Li2PdSb [No. 216] was studied in r2SCAN meta-GGA, where its density of states within about 0.4 eV of the Fermi level equals 0.301 states/eV per atom.
Ga substituting for Ni in L12 MnNi3 [Pm-3m] (1 in 24) was studied in HSE06 hybrid DFT, where its density of states within about 0.4 eV of the Fermi level equals 0.229 states/eV per atom, its spin polarisation near the Fermi level equals -13.90 % and its largest spin moment on one atom equals 3.964 μB.
A neutral tungsten-site vacancy (6-fold site) in TaW2MoAs6 [No. 8] (30-atom cell) was studied in r2SCAN meta-GGA, where its density of states within about 0.4 eV of the Fermi level equals 0.388 states/eV per atom.
rhombohedral Sb [No. 166] was studied in r2SCAN meta-GGA (remark: doubtful), where its density of states within about 0.4 eV of the Fermi level equals 0.128 states/eV per atom.
LaSc5Rh4 [No. 123] was studied in MS-B86bl, where its density of states within about 0.4 eV of the Fermi level equals 0.616 states/eV per atom.
A neutral Si vacancy in Ni6BSi2 [P31m] (27-atom cell) was studied in r2SCAN+rVV10, where its density of states within about 0.4 eV of the Fermi level equals 0.635 states/eV per atom.
Within r2SCAN+rVV10, rhombohedral Ni3C is found to have a density of states within about 0.4 eV of the Fermi level of 0.583 states/eV per atom.
Within WC, Ba4Ge2O [No. 11] is found to have a density of states within about 0.4 eV of the Fermi level of 0.343 states/eV per atom.
Within MS-B86bl, a neutral phosphorus-on-zirconium antisite defect (site 3 of 3) in Zr5P2Se4 [No. 12] (33-atom cell) is found to have a density of states within about 0.4 eV of the Fermi level of 0.326 states/eV per atom.
A neutral titanium-site vacancy in Ti3N [No. 182] (24-atom cell) was studied in r2SCAN meta-GGA, where its density of states within about 0.4 eV of the Fermi level equals 0.804 states/eV per atom.
Within r2SCAN+rVV10, manganese incorporated on the hafnium sublattice in HfPt3Pd4 [No. 12] (1 in 4) is found to have a density of states within about 0.4 eV of the Fermi level of 0.858 states/eV per atom, a spin polarisation near the Fermi level of -0.73 %, a net spin moment of the cell of 5.569 μB and a largest spin moment on one atom of 4.267 μB.
Zinc incorporated on the gold sublattice in Sc4AuCu2Ga [No. 166] (1 in 4) was studied in r2SCAN meta-GGA, where its density of states within about 0.4 eV of the Fermi level equals 0.666 states/eV per atom.
Within DFT-LDA, a neutral indium-on-gold antisite defect in AuAg8In3 [No. 156] (48-atom cell) (remark: doubtful) is found to have a density of states within about 0.4 eV of the Fermi level of 0.258 states/eV per atom.
Within r2SCAN+SOC, a neutral palladium-site vacancy (site 1 of 5) in Y3TaPd12 [No. 123] (32-atom cell) is found to have a density of states within about 0.4 eV of the Fermi level of 0.226 states/eV per atom.
Lead incorporated on the cobalt sublattice in VCo3 [No. 221] (1 in 24) was studied in r2SCAN meta-GGA, where its density of states within about 0.4 eV of the Fermi level equals 0.817 states/eV per atom.
Within GGA-PBEsol, a neutral neon interstitial in ordered Ba0.75Ca0.25 [No. 123] (32-atom cell) is found to have a density of states within about 0.4 eV of the Fermi level of 1.467 states/eV per atom.